With RPBE, we obtain for Ga migration by the vacancy mechanism in Ni in Fm-3m (path: the lowest for long-range travel, on Ni's site, paired with a vacancy of Ni) (remark: this method missed its lab check) an E<sub>m</sub>(ΔV/V<sub>0</sub> = -1.5%, hydrostatic strain) of 1.171 eV, an E<sub>m</sub>(ΔV/V<sub>0</sub> = +1.5%, hydrostatic strain) of 1.107 eV, a lowest migration barrier over all orientations under -2% biaxial strain in the (111) plane of 1.181 eV, a lowest migration barrier over all orientations under +2% biaxial strain in the (111) plane of 1.065 eV, a migration energy at -1% strain under uniaxial stress along [100], most favorable orientation of 1.105 eV and a migration energy at +1% strain under uniaxial stress along [100], most favorable orientation of 1.069 eV.